With DFT (LDA), we obtain for Mg₂Pb₂TeSSe₂ (#2) (remark: doubtful: it includes the strain energy of another functional's geometry) a ΔH_mix relative to MgPbSSe (C2/m) and MgPbTeSe (C2/m) of 31.18 meV per atom.